Calculated properties

Calculations on CsBiF4 (R-3m) with GGA-PBEsol yield a unit-cell edge length a of 4.190 Å, a cell parameter along the c axis of 23.15 Å, a density ρ of 5.914 g/cc, a mean NN distance of 2.421 Å and an average distance d_avg from Cs to the 6 nearest atoms of 2.914 Å.
With GGA-PBEsol, we obtain for a (11-20)-oriented slab of TaB2 (about 9 Å thick, with molybdenum in place of the outermost tantalum) a D(E) averaged from about 0.2 eV below to about 0.2 eV above EF of 0.464 states/eV per atom.